CrV₂O₇ in #12 | r2SCAN | calculated electronic band gap 0.0 eV